DFT results

atomic H adsorbed on Mo(110) precovered with 5.3 Cl per nm², 1.12 nm² cell by RPBE//rev-vdW-DF2 (remark: the same calculation in rev-vdW-DF2 missed its lab check on clean surfaces) => E_f [reference species: H2(g)] -0.43 eV, adsorption energy difference from the bare surface (positive if weaker) 0.15 eV
aluminum(III) oxide, O knock-on, corundum-type, 4-fold Al coordination, 190-atom cell, T = 0 K, single 24.8 eV recoil event along [-0.77 -0.23 1 0.05], 53° from the vector to a bonded neighbor, aimed to pass 0.6 Å from the O atom 2.5 Å ahead by r²SCAN molecular dynamics => potential energy relative to the perfect crystal at 2.62 fs 1.84 eV, potential energy relative to the perfect crystal at 3.99 fs 4.07 eV, potential energy relative to the perfect crystal at 5.44 fs 7.02 eV, potential energy relative to the perfect crystal at 8.83 fs 12.47 eV, potential energy relative to the perfect crystal at 13.35 fs 14.07 eV, potential energy relative to the perfect crystal at 19.2 fs 15.54 eV
isolated neutral Na–Mn diatomic system, lowest state identified, spin-unrestricted SCF by scalar-relativistic MP2 (remark: unlike r2SCAN's) => Nα − Nβ at R = 0.3 Å 0.00, Nα − Nβ at R = 2 Å 6, Nα − Nβ at R = 2.2 Å 6, Nα − Nβ at R = 2.4 Å 6
rutile GeO2 [P42/mnm], Ga on Ge's site, charge -1, atom: O with 2 Ge at 1.85 Å and 1 Ga at 1.94 Å, 1.9 Å from the defect by PBEsol ΔSCF on r²SCAN geometries (remark: such values missed their lab check) => binding-energy shift of the O 1s photoemission peak from its position in the defect-free material -0.73 eV
GaN in the NaCl (B1) structure containing 16.7% erbium on the metal sites, fully relaxed Ga40Er8N48 supercell, one special quasi-random structure by r²SCAN+rVV10 => mean net Bader charge of Ga 1.67 e, mean net Bader charge of Er 1.98 e, mean net Bader charge of N -1.72 e
Σ3 ATGB with boundary planes (55-7) and (-1-13) and tilt axis [1-10] in cubic rock-salt MgO by HSE (remark: not checked against measurements) => grain boundary energy 2.376 J/m²
Pt(CH2)(CH3)* → Pt(CH3)* + CH2* on Si-terminated PtSi(011) (b < a < c) by rev-vdW-DF2 (remark: this method missed its lab check) => barrier height from the adsorbed reactant to the transition state 0.43 eV
monoclinic HfO2 [P21/c], C on O's site next to Si on Hf's site, charge -2, on the O site with 4 Hf at 2.14 to 2.25 Å, atom: C with 1 Si at 1.84 Å and 3 Hf at 2.24 to 2.30 Å, part of the defect by PBEsol ΔSCF on r²SCAN geometries (remark: such values missed their lab check) => ΔEB(C 1s) relative to C_i (q = +4) -10.93 eV
gaseous HfEt⁺, singlet, rearranged, cation of: ethylhafnium by r²SCAN-D4//ωB97X-D3(BJ) => singlet–triplet electronic energy gap (ET − ES) 0.08 eV
gas-phase ion-pair formation e⁻ + Si(O)MeCl → SiOCl⁻ + CH3⁺ + e⁻ by CCSD(T)//ωB97X-D3(BJ) (remark: not checked against measurements) => Eth (thermochemical, 0 K) 10.29 eV
the aqueous cleavage of the Ge-Si bond of GeH(SiH3)(OH)-SiH3 (a cluster model of SiGe) by OH⁻, 3 further explicit waters, etchant at 1 mol/L, associative path by ωB97M-V/C-PCM//B3LYP-D4 (remark: this method missed its lab check) => free energy of the pre-reaction complex with respect to the isolated reactants at 25 °C 8.7 kJ/mol, Gibbs energy of activation for TS1 measured from the separated reactants (Ge-O formation and H transfer, 25 °C) 30.8 kJ/mol, ΔG(INT1, adduct) at 25 °C relative to separated reactants 24.7 kJ/mol, ΔG of TS2 vs. separated reactants (Ge–Si cleavage, 25 °C) 70.0 kJ/mol, relative Gibbs energy ΔG of INT2 (bond cleaved, incoming group bound to the central atom, 25 °C, separated reactants as zero) 65.4 kJ/mol, free energy of the third activated complex (H transfer) relative to the sum of the individual reactant free energies at 25 °C 78.3 kJ/mol
initially bare wurtzite ZnO(10-10), after adsorbing 8.9 HBr per nm², 1.34 nm² cell by r²SCAN+rVV10 (remark: a rebuilt layer, which a real surface needn't reach) => mean Bader charge per added hydrogen atom bonded to 1 O 0.61 e, average H–O distance for added H with 1 bonded O neighbours 0.979 Å
gaseous TeO(OH)2, name: dihydroxooxotellurium by ωB97X-D3(BJ) => ZPVE 0.818 eV, lowest harmonic vibrational frequency 192 cm^-1, highest normal-mode frequency (harmonic) 3809 cm^-1
amorphous Si2N2O functionalized with NH2 at 1.7/nm², OH at 3.4/nm² and NH at 3.4/nm², reaction Mo(CO)6 → Mo(CO)5* + CO, surface cell area 1.18 nm², p = 10 Pa by transition-state theory on HSE06-D3(BJ)//r²SCAN+rVV10 (remark: r2SCAN+rVV10 missed its lab check on sticking probabilities; its edge-sharing tetrahedra may be unusually reactive; one patch of a glass that a learned potential made; the slab has a lower form) => lg(r_net / s⁻¹) per site, competing pathways excluded, T = 150 °C -6.9, lg(r_net / s⁻¹) per site, competing pathways excluded, T = 250 °C -5.6, lg(r_net / s⁻¹) per site, competing pathways excluded, T = 350 °C -4.7, lg(r_net / s⁻¹) per site, competing pathways excluded, T = 450 °C -4.0
Σ = 3 (44-5)/(-2-27)[1-10] asymmetrical tilt boundary in CsCl-type RuAl by r²SCAN (remark: not checked against measurements) => W_sep referenced to bulk-cut surfaces after relaxation 4.73 J/m², bulk work of separation W_sep for the same planes as the GB 5.65 J/m²
O3 adsorbed on bare amorphous InGaZnO4, coverage 0.86 per nm², intact by r²SCAN+rVV10 (remark: the gap nearly closes, so it's sensitive to the cell and method; one small patch, and a learned potential made the glass) => d_min(O_ads-Zn_surf) 2.03 Å, largest adsorption-induced change in O-O bond length 0.058 Å
wurtzite GaN [P63mc], Ga on N's site, charge +2, spin 1, about C3v symmetry, nucleus: N with 4 Ga at 1.89 to 2.00 Å, 3.15 Å from the atom with the most spin, mean of 3 alike by r²SCAN on HSE06 geometries => ¹⁴N quadrupole coupling constant e²qQ/h -0.66 MHz, local spin population from Voronoi analysis 0.013 electrons
pseudomorphic Ti on Pt(110) by r²SCAN+rVV10 => film strain from lattice misfit, fcc (110) at the same volume per atom as the unstrained state (positive for tension) -4.1 %
the gas-phase reaction CH3CH2OH + cyclo[OSiH2OSiH2OSiH2] → CH3CH2OSiH2OSiH2OSiH2OH, second reactant: a molecular model of a siloxane ring of three Si; surface modeled: silica by ωB97X-D3(BJ) => r(H–O) of the reacting bond in the first reactant 0.96 Å, Mayer bond order of the reacting H-O bond in the first reactant 0.98, separation between the Si and O atoms of the second reactant's reacting bond 1.64 Å, Si–O Mayer bond order in the second reactant (reacting bond) 1.11, q(Si) (Hirshfeld, reacting atom of reactant 2) 0.51 e
isolated neutral Cr–W diatomic system, lowest state identified, spin-unrestricted SCF by scalar-relativistic r²SCAN => Nα − Nβ at R = 0.3 Å 2, Nα − Nβ at R = 0.35 Å 4, Nα − Nβ at R = 0.4 Å 2, Nα − Nβ at R = 0.45 Å 2, Nα − Nβ at R = 0.5 Å 2, Nα − Nβ at R = 0.6 Å 2
isolated neutral Mg–Cu diatomic system, classical trajectories on the repulsive branch of the lowest potential curve found, at the stated c.m. energy by scalar-relativistic PBE0 (remark: not checked against measurements) => momentum-transfer cross section at 100 eV 2.81 Å², momentum-transfer cross section at 300 eV 1.67 Å², momentum-transfer cross section at 1000 eV 0.799 Å², momentum-transfer cross section at 3000 eV 0.367 Å²
organosilicate glass (SiCOH) with two methyl groups to three Si (modelled as Si27C18O45H54), reaction Si-O + HCl → Si-Cl + H-O of one molecule with one Si-O bond, at one 1.62 Å bond picked as typical, with the attacked Si bonded to 4 O, and the leaving O to 2 Si at an angle of 139° to the bond by rev-vdW-DF2 on r²SCAN+rVV10 geometries (remark: barely checked against measurements; the glass is a bond-switching model; probably about 0.2 eV too low, to judge by coupled cluster on molecules) => energy of the transition state with respect to the separated reactants (free molecule and glass) 1.24 eV, Ea (from the molecule's lowest state next to the bond) 1.61 eV
amorphous SiOCN (hydrogen content 11 at.%, cell composition Si40O40N18C10H14), reaction Si-O + H2O → Si-OH + H-O of one molecule with one Si-O bond, lowest obtained in a survey of bonds of the same type by r²SCAN on r²SCAN+rVV10 geometries (remark: the same calculation in r2SCAN+rVV10 missed its lab check on reaction energies; the glass is a bond-switching model) => ΔrE relative to the infinitely separated molecule and glass, negative if exoergic -0.97 eV
beta-gallium sesquioxide, Mg interstitial migration, path: the lowest for long-range travel along one line, charge +2 by GGA-PBEsol (remark: a rival form or path lies close; not checked against measurements) => ΔP_min, lowest principal value of the transition-state elastic dipole tensor less the orientational average of the ground-state one (P > 0 for expansion) -6.1 eV, ΔP2 (ΔP1 ≤ ΔP2 ≤ ΔP3), principal values of the saddle-point elastic dipole minus the orientation-averaged ground-state dipole, positive = expansive -2.3 eV, ΔP_max, largest principal elastic dipole of the transition state after subtracting the orientation-averaged ground-state dipole (positive for dilatation of the crystal) 0.0 eV